Simulation summary

Sb substituting for Si at the coincidence interface of tetragonal MoSi2(110) with β-Si3N4(0001), site of lowest segregation energy, one solute atom per 0.53 nm², near-coincidence match of 3:1 surface cells, in-plane rotation 29.9°, misfit accommodated by straining Si3N4 3.1% and 2.8% by r²SCAN (remark: an idealized interface, with no sites tried inside the Si3N4) -> smallest Sb-Mo spacing around the Sb solute 2.63 Å, smallest Sb-Si spacing around the Sb solute 2.73 Å, smallest Sb-N spacing around the Sb solute 3.09 Å, Bader charge on the Sb solute atom 0.00 e, Voronoi atomic volume of segregated Sb 17.5 Å³